First-principles data

r2SCAN+U predicts that Ba3 Cu1 O6 Pt1 in No. 15 has a formation energy of -2.11 eV/atom.